Computed values

DFT (r2SCAN) predicts that Pr3WO6(BO3) in P63 has a strongest infrared line of 1307 cm-1, a strongest infrared line's intensity of 2417 km/mol, a total infrared intensity of 13442 km/mol and a highest polar longitudinal frequency of 1342 cm-1.
r2SCAN with spin–orbit coupling gives holes in the valence band of NaInO2 in No. 166 a Seebeck coefficient at 600 K (doping 1e+18 per cm³) of 908 μV/K, a Seebeck coefficient at 600 K (doping 1e+19 per cm³) of 710 μV/K, a Seebeck coefficient at 600 K (doping 1e+20 per cm³) of 511 μV/K and a Seebeck coefficient at 600 K (doping 1e+21 per cm³) of 313 μV/K.
DFT (r2SCAN) predicts that BaIr2GaAs in No. 107 has an electron phonon coupling lambda of 0.18, a three lowest branches share of lambda of 40 %, a superconducting temperature of 0.00 K, a superconducting temperature anisotropic of 0.00 K, a Sommerfeld coefficient with phonon enhancement of 2.9 mJ/(K² mol of formula units) and a states of both spins at Fermi level of 0.20 per eV per atom.
r2SCAN+rVV10 gives Ho2CdS4 spinel a highest phonon frequency of 347 cm-1, a mean phonon frequency of 182 cm-1, a Debye temperature of the mean phonon frequency of 349 K, a widest phonon gap of 19 cm-1, a zero point energy of 33.8 meV/atom and an isochoric specific heat at 298 K of 0.283 J/(g K).
r2SCAN with spin–orbit coupling gives electrons in ZnPSeS2 in C2/m a highest power factor over relaxation time (300 K) of 11 ×10¹⁰ W/(m K² s), a highest power factor over relaxation time (600 K) of 36 ×10¹⁰ W/(m K² s) and a highest power factor over relaxation time (900 K) of 63 ×10¹⁰ W/(m K² s).
DFT (r2SCAN) predicts that AlOF in Pnma has an electron Frohlich coupling of 2.31, an electron polaron binding of 201 meV, an electron polaron mass of 0.73 m_e, a hole Frohlich coupling of 6.57 and a mean longitudinal polar phonon of 84 meV.
DFT (r2SCAN) predicts that perovskite HoScO3 (at 300 kelvin) has a frequency below which heat is carried (50%) of 58 cm-1 and a frequency below which heat is carried (90%) of 312 cm-1.
r2SCAN+U predicts that V4O7F5 in P1 (at 300 K) has a lattice thermal conductivity (a) of 3.3 W/(m K), a lattice thermal conductivity (b) of 3.9 W/(m K) and a lattice thermal conductivity (c) of 2.7 W/(m K).
r2SCAN with spin–orbit coupling predicts that TlBr2 in No. 52 has a undoped conductivity over relaxation time (a, 900 K) of 0.00017 ×10¹⁸ per Ω m s, a undoped conductivity over relaxation time (b, 900 K) of 0.00017 ×10¹⁸ per Ω m s and a undoped conductivity over relaxation time (c, 900 K) of 0.00018 ×10¹⁸ per Ω m s.
DFT (r2SCAN) gives Ba2NdAlO5 in No. 4 a highest polar longitudinal frequency of 797 cm-1.
r2SCAN with spin–orbit coupling predicts that conduction electrons in spinel-type HgAl2Se4 has a Seebeck coefficient at 900 K (doping 1e+18 per cm³) of -312 μV/K and a Seebeck coefficient at 900 K (doping 1e+19 per cm³) of -152 μV/K.
r2SCAN+U gives SrMg14FeO16 in No. 47 a vibrational free energy (50 K) of 67 meV/atom, a vibrational free energy (100 K) of 66 meV/atom, a vibrational free energy (200 K) of 60 meV/atom, a vibrational free energy (298 K) of 47 meV/atom, a vibrational free energy (600 K) of -30 meV/atom and a vibrational free energy (1000 K) of -187 meV/atom.